Calculated properties

optB88-vdW//rev-vdW-DF2 predicts that CO2 adsorbed on Ru(10-15) precovered with 14.8 O per nm² (1.35 nm² cell) (remark: the same calculation in rev-vdW-DF2 missed its lab check on clean surfaces; the search may have missed a lower arrangement of the layer; it binds differently on the clean surface) has a weakening of adsorption relative to the clean surface (positive if weaker) of 0.83 eV.